Q: What does r2SCAN+rVV10 give for R-3m Sr3P2O8(01-12) on Pnma CaTiO3(100)?
A: The interfacial work of separation is 1.30 J/m2, the shortest nearest-neighbour distance across the interface is 2.32 Å and the interfacial dipole is -0.344 eV.

Task: estimate the r2SCAN+rVV10 result for BL Hf2PTe2 (remark: this method failed a lab check: work of separation).
Answer: work of adhesion 0.349 J/m2

Task: estimate the r2SCAN+rVV10 result for P63/mmc Nb2AlC(0001) on R-3 ZnSnF6(01-12) (remark: this method failed a lab check: work of separation).
Answer: interfacial work of separation 3.11 J/m2

Q: What does r2SCAN+rVV10 give for the hexagonal Co(0001)/rhombohedral MoS2(0001) interface (remark: this method failed a lab check: work of separation)?
A: The interfacial work of separation is 1.17 J/m2.